Computed values

When Cs₂NaLi₂Br₅ [C2/m, #12] is calculated with HSE06 (remark: doubtful: the cell and its end members may not have kept one structure), the energy of mixing from Cs2Li3Br5 and Cs2Na3Br5 in the C2/m structure is -20.45 meV/atom. When vanadium incorporated on the molybdenum sublattice in sodium hexachloromolybdate(III) [P3̄1c, #163] (1 of 4 replaced) is calculated with HSE06 (remark: doubtful: it includes the strain energy of another functional's geometry), the substitution energy is -2.14 eV. When Se substituting for As (site 2 of 2) in Ga7PAs2Sb4 [Cm] (1 in 6) is calculated with LDA (remark: doubtful: it includes the strain energy of another functional's geometry), the substitution energy is 0.00 eV. We ran PBEsol+DMFT on BaMnRhP₂ [F222, #22] and found that its largest lasting moment of a d shell in the paramagnet is 0.603 μB, its largest instantaneous moment of a d shell is 2.064 μB and its mass enhancement of the quasiparticles is 1.477. We ran PBE0 on scandium incorporated on the strontium sublattice (7-fold site) in Sr₄HgPb₂ [R3̄m, #166] (1 of 16 replaced) (remark: doubtful) and found that its computed widest gap near the Fermi level is 0.805 eV, its computed gap between filled and empty levels is 0.805 eV and its net spin moment of the cell is 1 μB. When TiW2NbO8 [Imm2] is calculated with r²SCAN, the density of states within about 0.4 eV of the Fermi level is 0.420 states/eV per atom. We ran PBEsol on CuAl₂AsSe₂ [F222, #22] (remark: doubtful: it relaxed to a cell whose proportions differ from the given one's by over 8%) and found that its mean electron effective mass is 0.13 electron masses. We ran r2SCAN+rVV10 on the (100) surface of V4FeGe3 [I4/mcm] (9.4 Å film) (remark: doubtful) and found that its density of states within about 0.2 eV of the Fermi level is 0.692 states/eV per atom, its spin polarisation near the Fermi level is 10.03 % and its largest spin moment on one atom is 2.726 μB. We ran HSE06 on the (010) surface of LaBiO3 [P21/c] (9.5 Å film) and found that its ionization potential is 5.39 eV. When the (110) surface of Fe6Co [I4/mmm] (4.0 Å film) is calculated with r²SCAN, the surface energy is 2.59 J/m². We ran r²SCAN on the (100) facet of YAgS₂ [P2/m, #10] (13.0-Å-thick slab) and found that its electron affinity is 2.79 eV. We ran r²SCAN on the (110) surface of CrB-type YGe [Cmcm] (7.9 Å film) and found that its mean distance to the nearest neighbour is 2.790 Å, its distance between the film's outermost nuclei is 6.404 Å and its shortest distance between two atoms is 2.673 Å.